Q: What does PBE give for tantalum arsenide (TaAs) in I4₁md?
A: The ΔEf is -0.55 eV per atom.

Q: What does r2SCAN give for Ag₄CaSi₂ in Cmmm (no spin)?
A: The ΔEf is -0.19 eV per atom.

Q: What does r2SCAN give for Bi₂Cs₃La in Ibam?
A: The ΔEf is -0.74 eV per atom.

Q: What does HSE06 give for Cl₅FPb₃ in Imm2?
A: The ΔEf is -1.40 eV per atom.